Crystal & Symmetry & Case & Functional & Remark & Mean outward shift of the defect site's first shell of neighbours [Å] & Largest shift of a host atom [Å] \\
\hline
Te₂Zr₃ & I4/mmm, no. 139 & neutral vacancy on the tellurium sublattice, 25 atoms per supercell & r²SCAN+D3(BJ) & - & -0.047 & 0.076 \\
AgGa₈Mg₂ & P4/mmm, no. 123 & neutral silver antisite on the gallium site (site 2 of 3), 33 atoms per supercell & DFT (r2SCAN) & - & -0.004 & 0.068 \\
La₂Ni₃Si₄Zn & P4̄m2, no. 115 & neutral vacancy on the silicon sublattice (site 3 of 3), 30 atoms per supercell & DFT (r2SCAN) & - & 0.179 & 0.308 \\
AsRhZr & F4̄3m, no. 216 & neutral arsenic antisite on the rhodium site, 24 atoms per supercell & DFT-PBEsol & - & 0.077 & 0.360 \\
Pd5Au2Ag & Pbam & neutral Pd vacancy (site 2 of 3), 32-atom cell & DFT (r2SCAN) & - & -0.032 & 0.085 \\
CaGeO₃ & C2/c, no. 15 & neutral calcium antisite on the germanium site, 40 atoms per supercell & hybrid DFT (HSE06) & - & 0.390 & 0.627 \\
Pd₉Ta₂Te & P4/mmm, no. 123 & neutral palladium antisite on the tantalum site, 24 atoms per supercell & DFT (r2SCAN) & - & 0.026 & 0.334 \\
Al₂P₃Sc & P6̄m2, no. 187 & neutral aluminum antisite on the scandium site, 24 atoms per supercell & DFT (r2SCAN) & - & -0.036 & 0.036 \\
Au5Ag4In3 & Cm & neutral In vacancy (next to 3 Ag, 5 Au and 4 In), 36-atom cell & DFT (r2SCAN) & - & -0.074 & 0.222 \\
AuInPdY & F4̄3m, no. 216 & neutral yttrium antisite on the indium site, 32 atoms per supercell & DFT (r2SCAN) & - & -0.042 & 0.078 \\
HfW2TiO8 & Imm2 & neutral W vacancy (site 1 of 2), 36-atom cell & DFT (r2SCAN) & - & 0.222 & 0.260 \\
Zr3FeAl3Si2 & P31m & neutral Fe-on-Zr antisite, 27-atom cell & DFT (r2SCAN) & doubtful & -0.022 & 0.094 \\
In₂O₅Si & P1̄, no. 2 & neutral vacancy on the oxygen sublattice (site 9 of 10), 32 atoms per supercell & hybrid DFT (HSE06) & - & -0.060 & 0.590 \\
AlC₄CrTa₆ & P6̄m2, no. 187 & neutral vacancy on the chromium sublattice, 48 atoms per supercell & DFT (r2SCAN) & - & 0.042 & 0.131 \\
As₂Nb₇P₆Ta & Cm, no. 8 & neutral vacancy on the phosphorus sublattice (site 1 of 6), 32 atoms per supercell & DFT (r2SCAN) & - & 0.030 & 0.058 \\
HfNbTa & P3m1, no. 156 & neutral vacancy on the niobium sublattice, 27 atoms per supercell & DFT (r2SCAN) & - & -0.038 & 0.341 \\
BaMg₂S₃ & Immm, no. 71 & neutral vacancy on the magnesium sublattice, 30 atoms per supercell & DFT (r2SCAN) & - & 0.081 & 0.143 \\
Cd₃Mg₃S₄Te₂ & P3m1, no. 156 & neutral vacancy on the cadmium sublattice (next to 3 S and 1 Te), 48 atoms per supercell & DFT (r2SCAN) & - & -0.132 & 0.285 \\
Pb₄Se₂Sn₃Te₅ & Cm, no. 8 & neutral vacancy on the tin sublattice (site 3 of 3), 42 atoms per supercell & DFT-PBEsol & - & 0.073 & 0.181 \\
Ge₂SiSn & P3m1, no. 156 & neutral vacancy on the germanium sublattice (next to 1 Si and 3 Sn), 32 atoms per supercell & DFT-PBEsol & - & -0.487 & 0.536 \\
AsIn₄Sb₃ & I4̄2m, no. 121 & neutral arsenic antisite on the antimony site (site 1 of 2), 32 atoms per supercell & DFT (r2SCAN) & - & -0.130 & 0.131 \\
AuCu₄La & F4̄3m, no. 216 & neutral vacancy on the lanthanum sublattice, 24 atoms per supercell & DFT (r2SCAN) & - & -0.132 & 0.213 \\
CuMnFe4O8 & F-43m & neutral Fe vacancy, 28-atom cell & DFT (r2SCAN) & - & 0.243 & 0.319 \\
As₂Ga₂In₅P₅ & Imm2, no. 44 & neutral vacancy on the indium sublattice (site 4 of 5), 28 atoms per supercell & DFT (r2SCAN) & - & -0.124 & 0.163 \\